{"formula": "Ca4RhPd3", "sg": "P4/mmm", "case": "neutral vacant Ca site (VCa), 32-atom simulation cell, with respect to the elemental phases", "xc": "r²SCAN", "remark": "doubtful", "defect formation energy [eV]": 3.05}